- t-phase (P42/nmc) HfO2 with Al and Sc dopants on 3.12% and 3.12% of the cation sites and compensating vacancies on 1.56% of the O sublattice, cell and ions relaxed to zero stress, single Hf30AlScO63 SQS cell: HSE (remark: the same calculation in r2SCAN+rVV10 missed its lab check; the tetragonal cell is distorted, and is tetragonal only on average) mean static dielectric constant at fixed strain 27.5, lowest principal static dielectric constant at constant strain 19.2, second-largest principal static permittivity at constant strain 28.4, highest principal static relative permittivity at constant strain 34.9
- Na-doped KTaO3 perovskite (1 Na replacing K per 8 f.u.), stress-free, space group Pm-3m, pseudocubic axes a ≤ b ≤ c, single domain at 0 K and fixed strain: GGA-PBEsol (remark: the same calculation in r2SCAN+rVV10 missed its lab check; the soft mode is very sensitive to the pseudopotentials) average static dielectric constant 350, static κ along the a axis 350, zero-frequency dielectric constant for E ∥ b 350, zero-frequency relative permittivity for E ∥ c 350
- cation–anion co-doped tetragonal Hf0.5Zr0.5O2 (P42/nmc) with Y on 6.25% of cation sites and Cl on 3.12% of anion sites, cell and ions relaxed to zero stress, single Hf15Zr15Y2O62Cl2 SQS cell: r2SCAN+rVV10 (remark: this method missed its lab check; the tetragonal cell is distorted, and is tetragonal only on average) mean static dielectric constant at fixed strain 48.6, lowest principal static dielectric constant at constant strain 19.8, second-largest principal static permittivity at constant strain 56.0, highest principal static relative permittivity at constant strain 70.1
- polar Pca2₁ phase of Hf0.5Zr0.5O2 with 6.25 cat.% Ca and 12.5 cat.% Ta, cell and ions relaxed to zero stress, single Hf13Zr13Ta4Ca2O64 SQS cell: r2SCAN+rVV10 mean static dielectric constant at fixed strain 24.2, clamped static relative permittivity along a (long axis) 21.1, ε_22^S (static) 26.4, polar-axis (c) static dielectric constant, strain-clamped 25.0
- (Ca, Nb)-codoped t-HfO2 (P42/nmc) with dopants on 6.25% and 12.5% of cation sites, respectively, cell and ions relaxed to zero stress, single Hf26Nb4Ca2O64 SQS cell: GGA-PBEsol (remark: the same calculation in r2SCAN+rVV10 missed its lab check; the tetragonal cell is distorted, and is tetragonal only on average; the cell is held, and may deform if free) mean static dielectric constant at fixed strain 37.2, lowest principal static dielectric constant at constant strain 19.1, second-largest principal static permittivity at constant strain 44.3, highest principal static relative permittivity at constant strain 48.4
- o-HfO2 (Pca21) with 12.5 cation % La filled layer by layer into adjacent cation planes stacked along [001] and compensating vacancies at 3.12% of the O positions, Hf28La4O62 cell at its equilibrium lattice parameters: HSE (remark: the polar phase is strongly distorted) mean static dielectric constant at fixed strain 22.8, clamped static relative permittivity along a (long axis) 22.1, ε_22^S (static) 23.0, polar-axis (c) static dielectric constant, strain-clamped 23.3
- rutile-phase TiO2 in which, per 12 formula units, Sb occupies 4 of the Ti sites and 1 Ti site is left empty, lowest arrangement found, stress-free, space group Pmm2, the ideal rutile cell's axes a ≤ b, single domain at 0 K and fixed strain: DFT-LDA (remark: the same calculation in r2SCAN+rVV10 missed its lab check; the rutile cell can't hold a distortion that may lower it; functionals disagree over twofold along one direction; the cell is polar, so this may be a frozen ferroelectric's response; undoped rutile TiO2 comes out much too soft) average static dielectric constant 79.9, static κ along the a axis 80.9, zero-frequency dielectric constant for E ∥ b 80.9, zero-frequency relative permittivity for E ∥ c 77.7
- tetragonal (P42/nmc) ZrO2 with Pr on 12.5% of the cation sites and compensating vacancies on 3.12% of the O sites, stress-free, one quasi-random Zr28Pr4O62 cell: DFT-LDA (remark: the same calculation in r2SCAN+rVV10 missed its lab check) mean static dielectric constant at fixed strain 32.2, lowest principal static dielectric constant at constant strain 26.1, second-largest principal static permittivity at constant strain 31.5, highest principal static relative permittivity at constant strain 38.8